Calculated properties

With WC, we obtain for the (110) surface plane of Zr$_{3}$Mn$_{2}$Zn [P4/mmm] (film 4.5 angstroms in thickness) a work function of 3.39 eV.
With GGA-PBEsol, we obtain for the (11$\bar{2}$0) surface plane of Sr$_{2}$RhGa [R3m] (film 10.7 angstroms in thickness) a surface energy of 0.73 J/m².
With HISS+SOC, we obtain for a (11$\bar{2}$0) surface slab of MgIr$_{2}$Zn$_{6}$ (~7 Å thick ({10-10} of the parent hexagonal lattice)) a work function of 4.08 eV.
Calculations on LaPtPdIn [P6$_{3}$mc] with optB86b-vdW yield a density of states within about 0.2 eV of the Fermi level of 0.529 states/eV per atom.
Calculations on CaMgAu5 [I-4m2] with r²SCAN+D3(BJ)-ATM+SOC yield a density of states within about 0.4 eV of the Fermi level of 0.334 states/eV per atom.
Calculations on Pd substituting for Ni in Mn4NiAuN2 [P-6m2] (1 in 4) with HSE yield a net spin moment of the cell of 62.06 μB and a largest spin moment on one atom of 3.737 μB.
Calculations on a neutral Ti interstitial in ScTi3 [P63/mmc] (24-atom cell, Ti-rich) with HSE (remark: doubtful: it includes the strain energy of another functional's geometry) yield a defect formation energy of 2.74 eV.
Calculations on the (110) surface of YAu4 [C2/m] (10.6 Å film) with HSE (remark: doubtful: it includes the strain energy of another functional's geometry) yield a surface energy of 1.26 J/m².
With r²SCAN, we obtain for the (101) surface plane of Nb$_{2}$MoGa$_{2}$ [P4/mbm] (film 10.9 angstroms in thickness) a mean distance to the nearest neighbour of 2.567 Å, a distance between the film's outermost nuclei of 10.29 Å and a shortest distance between two atoms of 2.442 Å.
Calculations on a neutral vacant fluorine site (Va$_\text{F}$) (site 1 of 2) in PbGe$_{2}$F$_{6}$ [C2/m] (36-atom cell, μ$_{i}$ = μ$_{i}$(pure element)) with HSE (remark: doubtful: it includes the strain energy of another functional's geometry) yield a defect formation energy of 4.67 eV.
Calculations on an isolated sheet of NiTa$_{2}$Se$_{6}$ with r²SCAN+SOC yield a density of states within about 0.4 eV of the Fermi level of 0.184 states/eV per atom.
Calculations on a neutral vacant nitrogen site (Va$_\text{N}$) in Ti$_{2}$PdN [P6$_{3}$/mmc] (32-atom cell, μ$_{i}$ = μ$_{i}$(pure element)) with GGA-PBEsol yield a defect formation energy of 4.27 eV.
Calculations on the (110) surface plane of MnRhCoZn [F$\bar{4}$3m] (film 4.1 angstroms in thickness) with r²SCAN yield a net moment of 1.65 μB per atom.
With HSE, we obtain for an iron-for-platinum substitution (Fe$_\text{Pt}$) in BaPt$_{2}$ [Fd$\bar{3}$m] (substitution level 1/16) a substitution energy of 1.67 eV.
With r²SCAN, we obtain for the (11$\bar{2}$0) surface plane of IrRhCoNi [R3m] (film 6.6 angstroms in thickness) a net moment of 0.99 μB per atom.
Experimentally, In3Sn (I4/mmm) has a band gap of 0 eV (a metal, no gap). With r²SCAN-L, we obtain for In$_{3}$Sn [Pm$\bar{3}$m] a theoretical band gap of 0.00 eV.